First-principles data

r2SCAN meta-GGA gives Cr₂Pd₉V in P4/mmm a quadrupole coupling size (Cr) of 1.08 MHz and a highest NQR line (Cr) of 0.542 MHz. r2SCAN shifted to the HSE06 gap predicts that F₃Nb₂O₂ in C2/c has a calculated onset above band gap of 0.40 eV, an onset of direct absorption at 10 per μm of 1.55 eV and an efficiency of an ideal solar cell 0.5 μm thick by direct absorption of 21.3 %. r2SCAN+rVV10 gives Br₅HgSnTl in C2/c a volume of 35.2 Å³ per atom. r2SCAN+rVV10 predicts that CsAcHfS4 in P21/m has a field gradient Vzz (Hf) of -18.6 ×10²¹ V/m², a field gradient's asymmetry (Hf) of 0.21, a quadrupole coupling size (Hf) of 1512 MHz and a highest NQR line (Hf) of 323 MHz. r2SCAN+rVV10 shifted to the HSE06 gap gives Ba₈ClSb₅ in I4̄ a calculated onset above band gap of 0.09 eV, an onset of direct absorption at 10 per μm of 1.99 eV, a direct absorption at 589 nm of 26 per μm and an efficiency of an ideal solar cell 0.5 μm thick by direct absorption of 30.0 %. r2SCAN meta-GGA gives FePtTi₂ in P4/mmm a volume of 14.6 Å³ per atom. r2SCAN meta-GGA gives Bi₂₅O₃₈ in P1 a magnetisation of 0.011 T. r2SCAN meta-GGA predicts that CuPrS₂ in P2₁/c has a shear modulus of 41.0 GPa, a Young's modulus of 105 GPa, a Poisson ratio of 0.28, a density of 5.49 g/cm³, a hydrostatic bulk modulus of 77.3 GPa and a universal anisotropy index of 0.32. r2SCAN meta-GGA predicts that HfSnF6 in Fm-3m has a gap slope with pressure of -104 meV/GPa, a calculated gap slope with log volume of 5.66 eV, a calculated least direct gap slope with log volume of 5.66 eV and a hydrostatic bulk modulus of 54.6 GPa. r2SCAN meta-GGA gives Sc4C2O in R-3m a mean Bader charge (Sc) of 1.50 e, a mean Bader charge (C) of -2.25 e and a mean Bader charge (O) of -1.51 e. r2SCAN meta-GGA gives AgGeNbO₅ in C2/c an electron density of states mass of 1.3 m_e, an effective density of conduction states at 300 K of 3.8e+19 per cm³, a distance to the next conduction band of 0.28 eV, a hole mass of 5.3 m_e, a hole density of states mass of 9.8 m_e and an effective density of valence states at 300 K of 7.7e+20 per cm³. r2SCAN+rVV10 gives Cs₃Np₃S₈Zr in R3̄m an electron effective mass of 0.39 electron masses.